- Ir2 Rh1 Sc4 (R-3m): PET-OMat-S (machine-learned potential) (remark: without LO-TO splitting) highest phonon wavenumber at q = 0 (without LO–TO splitting) 262 cm⁻¹
- Mg2Y (I41/amd): MEAM (force field) (remark: without LO-TO splitting) highest phonon wavenumber at q = 0 (without LO–TO splitting) 208 cm⁻¹
- Fe1 Nb5 (Cmmm): MEAM (force field) (remark: without LO-TO splitting) highest phonon wavenumber at q = 0 (without LO–TO splitting) 205 cm⁻¹
- Co4 Ta1 Ti5 (P4/mmm): MACE-MPA-0 (machine-learned potential) (remark: without LO-TO splitting) highest phonon wavenumber at q = 0 (without LO–TO splitting) 298 cm⁻¹
- In1 Mg2 Y3 (P4/mmm): PET-OMAD-S (machine-learned potential) (remark: without LO-TO splitting) highest phonon wavenumber at q = 0 (without LO–TO splitting) 220 cm⁻¹
- Mg1 Se2 Sr1 (R-3m): DFT (PBEsol) (remark: without LO-TO splitting) highest phonon wavenumber at q = 0 (without LO–TO splitting) 253 cm⁻¹
- Ga3 In1 S1 Se3 (Pm): rVV10 (remark: without LO-TO splitting) highest phonon wavenumber at q = 0 (without LO–TO splitting) 298 cm⁻¹
- As2 Ni5 (Ibam): DFT (PBEsol) (remark: without LO-TO splitting) highest phonon wavenumber at q = 0 (without LO–TO splitting) 329 cm⁻¹